DFT results

compound, symmetry, system, method, result, expt.
K2Ti2Sb2O, I4/mmm, -, r2SCAN, density 4.27 g/cm³; energy above competing phases 12 meV/atom; cohesive energy 3.95 eV/atom; states at Fermi level 0.15 per eV per atom, -
Th₃PaSb₅, P6₃/mcm, -, r2SCAN+rVV10, density 10.12 g/cm³; energy above competing phases 73 meV/atom; cohesive energy 5.36 eV/atom; states at Fermi level 0.68 per eV per atom, -
Th₇Al₃, P6₃mc, no spin, r2SCAN, density 9.51 g/cm³; cohesive energy 5.35 eV/atom; states at Fermi level 1.168 per eV per atom, -
orthorhombic YMnO₃, -, -, r2SCAN+U+rVV10, density 5.65 g/cm³; energy above competing phases -48 meV/atom, "YMnO3 (hexagonal, P63cm): density = 5.14 g/cm³ (single crystal)"
Mn3Nb6O11, P-3m1, -, r2SCAN, density 6.13 g/cm³; energy above competing phases -40 meV/atom; cohesive energy 6.35 eV/atom, -
Na₂MnAs, P4/nmm, -, r2SCAN, density 2.97 g/cm³; energy above competing phases 57 meV/atom; cohesive energy 2.54 eV/atom; states at Fermi level 0.15 per eV per atom, -
NaBaBi, F4̄3m, -, r2SCAN, density 4.72 g/cm³; energy above competing phases 80 meV/atom; cohesive energy 2.69 eV/atom, -
Mn₂VF₆, P4₂/mnm, -, r2SCAN+U+rVV10, density 3.95 g/cm³; energy above competing phases 4 meV/atom, -
Li₅Fe₃Al₂O₁₀, Pm, -, r2SCAN+U, density 3.28 g/cm³; energy above competing phases 34 meV/atom, -
TlMgBrCl₂, P4/mbm, -, r2SCAN+rVV10, density 4.97 g/cm³; energy above competing phases 26 meV/atom; cohesive energy 3.35 eV/atom, -
BaAg₂SnSe₄, I222, -, r2SCAN+rVV10, density 5.88 g/cm³; energy above competing phases -24 meV/atom; cohesive energy 3.72 eV/atom, "density = 5.88 g/cm³ (orthorhombic, X-ray density)"
MnSeI, C2/m, -, r2SCAN+rVV10, density 5.31 g/cm³; energy above competing phases 103 meV/atom; cohesive energy 3.18 eV/atom; states at Fermi level 0.38 per eV per atom, -
KIrCd3, Pm-3m, -, r2SCAN, density 6.63 g/cm³; energy above competing phases 45 meV/atom; cohesive energy 2.28 eV/atom; states at Fermi level 0.29 per eV per atom, -
Cs₂MnF₅, P4/mmm, -, r2SCAN+U, density 3.97 g/cm³; energy above competing phases -29 meV/atom, -
laflammeite (Pd₃Pb₂S₂), -, -, r2SCAN, density 8.94 g/cm³; energy above competing phases 13 meV/atom; cohesive energy 3.89 eV/atom; states at Fermi level 0.28 per eV per atom, "Pd3Pb2S2 (laflammeite, monoclinic): density = 9.41 g/cm³ (natural mineral, calculated from X-ray cell)"
CeFe2GeC, Cmcm, -, r2SCAN, density 7.52 g/cm³; energy above competing phases 12 meV/atom; cohesive energy 5.29 eV/atom; states at Fermi level 0.18 per eV per atom, -